Computed values

| Formula | Space group | System | Method | Remark | Result |
|---|---|---|---|---|---|
| Al₂NP | P3m1 | - | PET-MAD-S 1.6+D3(BJ) (machine-learned potential) | - | minimum optical phonon frequency ω_min at the Γ point (imaginary modes negative) 91.02 cm-1 |
| Al₄PAs₃ | Amm2 | - | DFT (LDA) | without LO-TO splitting | top zone-centre optical mode 408 cm-1 |
| Ce₃Sn | Pm3̄m | - | DFT-r2SCAN | doubtful: it includes the strain energy of another functional's geometry | formation energy from the elements -0.5 eV per atom |
| Ag₂CuIn | Pmn2₁ | - | DFT-r2SCAN | - | formation energy from the elements 0.0 eV per atom |
| L10 NiFe | P4/mmm | +0.5% biaxial strain in the (001) plane | DFT-PBE | without LO-TO splitting | top zone-centre optical mode 289 cm-1 |
| Ta₄CN | P312 | -0.8% biaxial strain in the (11-20) plane | DFT-PBEsol | - | cell volume per atom 13 Å3/atom |
| Be₂RuPt | P4/mmm | +1.2% shear strain between [100] and [001] | PET-OMAD-S (machine-learned potential) | - | minimum optical phonon frequency ω_min at the Γ point (imaginary modes negative) 110.5 cm-1 |
| CoAgAl₂ | P4/mmm | - | SevenNet-l3i5 (machine-learned potential) | - | formation energy from the elements -0.4 eV per atom |
| PdNiSn₂ | Pmn2₁ | - | DFT-PBEsol | - | formation energy from the elements -0.4 eV per atom |
| EuNb2O6 | P4/mmm | +2% uniaxial strain along [001], other dimensions held | DFT-PBEsol | - | magnetization M 0.7 μ_B/atom |
| Nb₃Ta₃PtAl | R3 | - | DFT-r2SCAN | - | a-axis lattice constant 7.317 angstrom; unit cell dimension c 8.960 angstrom; calculated density 12.51 g/cc; mean nearest-neighbor separation 2.650 angstrom; shortest Pt–neighbor distance in the first coordination shell 2.871 angstrom; longest Pt–X distance (X = first-shell neighbor) 2.906 angstrom |
| In₃Al₃P₂Sb₄ | P3m1 | at 0.5 GPa | DFT-r2SCAN | - | relative volume change -0.889 % |